First-principles data

Q: What does WC give for YAgCuCd (F-43m)?
A: The volume is 19 Å³/atom.

Task: estimate the revTPSS result for Hf2ZrGeO8 (I-42m) (remark: doubtful: it includes the strain energy of another functional's geometry).
Answer: energy of formation -3.1 eV/atom